DFT results

Within harmonic transition-state theory on optB88-vdW//rev-vdW-DF2, the reaction RuCl* → Ru* + Cl* on Ru(0001) precovered with 11.8 O per nm² (1.02 nm² cell) (remark: the same calculation in rev-vdW-DF2 missed its lab check on clean surfaces' barriers; the layer rearranges into a higher form than its reference, and a lower one may exist; no saddle, and the path may rise further) is found to have a base-10 logarithm of the forward reaction rate constant in s⁻¹ at 200 °C of 6.1, a base-10 logarithm of the forward reaction rate constant in s⁻¹ at 300 °C of 7.2, a base-10 logarithm of the forward reaction rate constant in s⁻¹ at 400 °C of 7.9 and a log10 of the reverse rate constant in s⁻¹ at 300 °C, per site at unit coverages of 13.0. the decomposition of surface-bound SiH2F2 to surface-bound SiH2F and fluorine adatom on Mo(110) was studied in harmonic transition-state theory on RPBE//rev-vdW-DF2 (remark: it probably has a faster way to split), where its base-10 logarithm of the forward reaction rate constant in s⁻¹ at 200 °C equals 7.6, its base-10 logarithm of the forward reaction rate constant in s⁻¹ at 300 °C equals 8.5, its base-10 logarithm of the forward reaction rate constant in s⁻¹ at 400 °C equals 9.1, its log10 of the reverse rate constant in s⁻¹ at 300 °C, per site at unit coverages equals 8.1 and its log10 of the reactive sticking coefficient at 300 °C equals 0.0.